At the r2SCAN+D3(BJ)+SOC level, an Ir$_{7}$Rh$_{2}$(11$\bar{2}$0) slab in P$\bar{3}$1m (thickness t = 9.4 Å) shows an electronic DOS in a window of about ±0.2 eV centered on the Fermi energy of 1.117 states/eV per atom.